Computed values

| formula | symmetry | functional | total magnetic moment per atom [μB per atom] |
|---|---|---|---|
| rhombohedral Ge2Se3 | R-3m, No. 166 | vdW-DF3-opt2 | 0.00 |